formula	case	functional	shortest distance from the molecule's Cl to the surface's Ir [Å]	shortest distance from the molecule's O to the surface's Ir [Å]	shortest distance from the molecule's Mo to the surface's Ir [Å]	height of the precursor's Mo above the undisturbed layer's top heavy atom [Å]	net Bader charge of the adsorbed molecule [e]
clean Ir(111)	MoO2Cl2 adsorbed on a full inhibitor layer of (dimethylamino)trimethylsilane (bound by SiMe3(NMe2) → SiC5H14N* + ½ H2; 1.9 per nm²), less one molecule per cell,, 1.59 nm² cell	r²SCAN+rVV10	2.42	2.05	2.45	-2.6	-0.66